DFT results

Calculations on URh2Ge2 (001) in I4/mmm, #139 (terminated by half a layer of U, with Ge beneath) with r2SCAN meta-GGA yield a U surface-atom displacement along the outward normal, referenced to the slab center of -0.48 angstrom.